IrAg2CuAl4 (space group P3m1, trigonal), uniaxial strain ε = +0.8% along [11-20]
functional: PBEsol
frequency of the lowest Γ-point optical mode (negative values denote imaginary frequencies): 38.74 cm^-1

NaSr2LaS4 (space group P2/m)
functional: r2SCAN
frequency of the lowest Γ-point optical mode (negative values denote imaginary frequencies): 76.96 cm^-1